Calculated properties

orthorhombic In<sub>7</sub>P<sub>3</sub>As<sub>3</sub>Sb (Imm2, no. 44), neutral Sb-on-P antisite (site 2 of 3), 28-atom cell; r²SCAN; average outward displacement of the defect's nearest neighbors 0.179 Å; greatest distance moved by any host atom 0.185 Å